GGA-PBEsol gives the band of the Si-O stretch of OH bonded to Si (mixed with the motion of the slab's own bonds; the higher in wavenumber of 2 such; 2 modes per cell) at the reacting site before the step O-HfCl3* + glycol → O-HfCl2(OCH2CH2OH)* + HCl (earlier: HfCl4 binds at O-H and loses Cl as HCl) on α-cristobalite SiO2(101) slab bearing 4.9 single silanols (≡Si-OH) per square nanometer of surface (slab model with a cell area of 1.6 nm²) (remark: such values missed their lab check in r2SCAN+rVV10) an intensity-weighted harmonic frequency ΣI_iω_i/ΣI_i of 966 cm⁻¹.
PBEsol at r2SCAN's lattice gives a C_Si-Sc_Si pair in 4H-carborundum (#186) (4H polytype, charge -1, C1 symmetry, local vibrational mode: the 3rd highest of 5, in a phonon gap) (remark: its lab check passed, but had no case like this) a harmonic frequency calculated in the 96-atom host supercell with one k-point of 694 cm⁻¹.